DFT results

* a-InGaZnO4 (cooling rate 270 K/ps), O atom (bonded to 2 Ga and 1 Zn; 3.45 Å from the defect) at an O vacancy holding one H (charge +1; as H on metal; the missing O was bonded to 2 In, 1 Ga and 1 Zn; nearest metals Ga at 1.8 Å, In at 2.2 Å, In at 2.3 Å, Zn at 2.4 Å and In at 3.6 Å): r2SCAN (remark: such values missed their lab check; a learned potential made the glass) quadrupole coupling C_Q of ¹⁷O 5.30 MHz, field-gradient asymmetry η 0.24